Cs4TlCe3Se8 [R-3m] / r²SCAN+rVV10 / Drude plasma frequency 1.04 eV / Fermi velocity vF (rms) 0.95 ×10⁵ m/s / ρ0 × λ 106 ×10⁻¹⁶ Ω m² / min. plasma freq. 0.20 eV / maximum Drude plasma frequency 1.26 eV / figure of merit ρλ along the optimal transport axis 72.7 ×10⁻¹⁶ Ω m²
U2I6Br [P1] / r²SCAN+U shifted to the HSE06 gap / calculated offset of the absorption onset above the band gap 0.05 eV / direct absorption edge (α = 10 μm⁻¹) 0.82 eV / linear absorption coefficient (direct transitions, 589 nm) 2.3 per μm / ideal solar cell efficiency for a 0.5 μm thick absorber with direct absorption only 13.3 %